| compound | space group | functional | E_form [eV atom⁻¹] |
|---|---|---|---|
| Ti5Mn3 | P4/mmm | PET-OMat-S (machine-learned potential) | -0.22 |